{"compound": "Co(CO)2(NO) on Si-terminated CoSi2(111) with 16.1 preadsorbed Si atoms per nm²", "system": "1.12 nm² cell", "method": "r2SCAN+rVV10//rev-vdW-DF2", "remark": "the same calculation in rev-vdW-DF2 missed its lab check on clean surfaces", "E_f [Co(s)/CH4(g)/H2O(g)/NH3(g)/H2(g) references] [eV]": 6.82}
{"compound": "amorphous In-Ga-Zn oxide (In:Ga:Zn = 4:2:3)", "system": "In atom (bonded to 5 O; 3.84 Å from the defect) at an O vacancy holding one H (charge +1; as H on metal; the missing O was bonded to 3 In and 1 Zn; nearest metals In at 1.9 Å, Zn at 2.0 Å, In at 2.5 Å, In at 3.1 Å and Zn at 3.5 Å)", "method": "r2SCAN", "remark": "such values missed their lab check, which had only other elements; a learned potential made the glass", "C_Q(¹¹⁵In) [MHz]": 267, "electric-field-gradient (EFG) asymmetry η": 0.66}
{"compound": "bare (010) surface of NiSi (space group Pnma, b < a and b < c)", "system": "intact adsorbed MoOCl4, coverage 0.89 per nm²", "method": "r2SCAN on r2SCAN+rVV10 geometries", "remark": "the thin slab distorts; the surface is metastable, as it has a lower form; at best metastable, as a reacted form is lower", "work function after adsorption [eV]": 5.53}
{"compound": "amorphous Al2O3 with 7.2 OH per nm²", "system": "reaction [C6H6N]* + W(CO)6 → [C6H6N]W(CO)5* + CO at a full inhibitor layer of aniline (bound by aniline + OH* → C6H6N* + H2O; 4.5 per nm²), less one molecule per cell,, 1.11 nm² cell", "method": "r2SCAN+rVV10", "remark": "not checked against measurements; one patch of a glass that a learned potential made; the slab has a lower form", "ΔE‡ relative to the separated reactants [eV]": 1.35, "activation barrier relative to the adsorbed state [eV]": 1.83, "E(adsorbed products) − E(separated reactants) [eV]": 0.57, "ΔEr for non-interacting reactants going to non-interacting products [eV]": 0.58}
{"compound": "CH3CCHC(CH3)O* → CH3CCHCCH3* + O* on Al/Ni-terminated NiAl(110)", "method": "RPBE//rev-vdW-DF2", "remark": "not checked against measurements", "energy of reaction with all species adsorbed separately [eV]": -0.24}
{"compound": "β-Si3N4(0001) functionalized with NH2 at 6.0/nm² and NH at 6.0/nm²", "system": "band of the antisymmetric C-H stretch of CH3 bonded to O (mixed with the symmetric C-H stretch of CH3 bonded to C; 2 modes per cell) at the reacting site after the step N-H* + Hf(MeCp)2Me(OMe) → N-Hf(MeCp)2(OMe)* + CH4, 1.5 nm² cell", "method": "r2SCAN+rVV10", "remark": "such values missed their lab check in r2SCAN+rVV10; the product may have lower forms", "ω_harm (intensity-weighted mean) [cm^-1]": 3018, "anharmonic frequency (Morse estimate) [cm^-1]": 2885, "harmonic vibrational frequency upon H-to-D isotopic substitution [cm^-1]": 2239}
{"compound": "*AlH(CH3)2 + *TiCl4 → *AlH(CH3)2Cl + *TiCl3 on Al-terminated Al3Ti(110)", "method": "harmonic transition-state theory on rev-vdW-DF2", "remark": "this method missed its lab check on barriers; the program warned about an electronic state", "log10 of the forward rate constant in s⁻¹ at 200 °C, per site at unit coverages": 8.5, "log10 of the forward rate constant in s⁻¹ at 300 °C, per site at unit coverages": 9.4, "log10 of the forward rate constant in s⁻¹ at 400 °C, per site at unit coverages": 10.0, "log10 of the reverse rate constant in s⁻¹ at 300 °C, per site at unit coverages": 11.2}
{"compound": "clean Cu(111) surface", "system": "reaction C6H9* + H2O → hexyne + OH* at a full inhibitor layer of 3-hexyne (bound by hexyne → C6H9* + ½ H2; 2.7 per nm²), 1.48 nm² cell, gas at 10 Pa", "method": "transition-state theory on optB88-vdW//r2SCAN+rVV10", "remark": "r2SCAN+rVV10 missed its lab check on layers' densities and losses", "activation energy from the local Arrhenius slope for gaseous product desorption at 250 °C [eV]": 1.30, "common logarithm of k_des in s⁻¹ for the volatile product at 250 °C": 7.0}
{"compound": "CoCp(CO)2 adsorbed on hydroxylated monoclinic HfO2(-111), with 2.3 terminal OH and 2.3 bridging OH per nm²", "system": "coverage 0.76 per nm², intact", "method": "r2SCAN+rVV10", "remark": "a bond of the surface opens", "Bader charge on the adsorbate (net, positive for electron loss) [e]": -0.12, "vacuum level shift ΔE_vac due to adsorption [eV]": -0.47}
{"compound": "Si(OH)3-NH2 + HF reaction in water (Si–N bond breaking, silicon nitride cluster model)", "system": "3 further explicit waters, etchant at 1 mol/L, associative path", "method": "LC-ωPBE-D3(BJ)/SMD//B3LYP-D4", "remark": "this method missed its lab check; ωB97M-V's Si-N barriers are far below those from measured etch rates", "maximum Gibbs energy rise from the reactants or any minimum to a later transition state at 25 °C [kJ/mol]": 23.4, "log10 of the reaction rate per bond in 1/s from the Eyring equation at 25 °C with 1 M etchant": 8.7}
{"compound": "anatase O2Ti", "system": "vanadium at the Ti position, in its lowest form at each charge", "method": "DD-r2SCAN", "remark": "not checked against measurements", "trace of the relaxation volume tensor for q = +1, EF at the VBM [Å³]": -1.9, "relaxation volume ΔV_rel of the +1 charge state, Fermi energy at the conduction band edge [Å³]": -2.2, "biaxial strain coefficient of the formation energy ((001) plane, tensile strain positive) in charge state +1, Fermi energy at the valence-band maximum [meV/%]": 52, "strain derivative of the defect formation energy under uniaxial tension along [100], charge state +1, Fermi level at the VBM [meV/%]": 21}
{"compound": "gaseous FeCp2⁻", "system": "quartet, anion of: bis(cyclopentadienyl)iron", "method": "ωB97X-D3(BJ)", "remark": "the ion is at best metastable", "ZPE [eV]": 4.462}
{"compound": "substitutional Al_N in the a-SiO2-based stack between TiN(001) electrodes, O excess 1.7 nm⁻²", "system": "2.0 Å from the electrode's outer plane at interface 1, at a site bonded to 5 Ti, 8.6×10¹³ per cm²", "method": "PBEsol", "remark": "one site in one model; the defect moves or rebonds away from this site", "atoms-in-molecules (AIM) net charge on the aluminum atom [e]": 0.96}
{"compound": "[Pt(NH3)(H2O)3]²⁺ in aqueous solution", "system": "square planar, singlet", "method": "ωB97M-V/SMD//B3LYP-D4 with 12 explicit outer waters", "net IAO charge on the outer-sphere waters [e]": 0.58}
{"compound": "stepped Si(001)-(2×1) with rebonded SB steps, H-terminated except at the reaction site", "system": "reaction SiHCl3(g) → SiHCl2* + Cl* (dissociative adsorption) at two neighbouring rebonded atoms at a step's foot (bare Si and bare Si), 4.73 nm² cell", "method": "transition-state theory on r2SCAN+rVV10", "remark": "this method missed its lab check on barriers; a barrierless path may exist; a lower path may exist", "log10 of the rate in s⁻¹ per unoccupied site for gas-phase reactant at 1 Torr crossing the barrier at 400 °C": 1.3, "log10 of the rate in s⁻¹ per unoccupied site for gas-phase reactant at 1 Torr crossing the barrier at 600 °C": 1.5, "log10 of the rate in s⁻¹ per unoccupied site for gas-phase reactant at 1 Torr crossing the barrier at 800 °C": 1.7, "log10 of the rate in s⁻¹ per unoccupied site for gas-phase reactant at 1 Torr crossing the barrier at 1000 °C": 1.9, "log10 k (s⁻¹) for barrier crossing from the adsorbed state, 400 °C": 9.7, "log10 k (s⁻¹) for barrier crossing from the adsorbed state, 600 °C": 10.3}
{"compound": "an O vacancy near the interface of amorphous HfO2 on amorphous InGaZnO4", "system": "0.7 Å into the amorphous InGaZnO4 from interface 1, at a site bonded to 1 Hf + 1 In + 1 Zn", "method": "HSE06", "remark": "one site in one model; shallow levels aren't counted; a nearby site is lower; a lower state of another sort isn't counted; a lower structure may be missing", "equilibrium trap charge state with EF at Ev of a-InGaZnO4 [e]": 2, "stable charge state with the Fermi level at the conduction band minimum of a-InGaZnO4 [e]": 0.00}